DFT results

Within r2SCAN, PrZn3WN5 (P63mc, No. 186) (remark: 4f levels left out) is found to have a calculated energy band gap of 2.0 eV.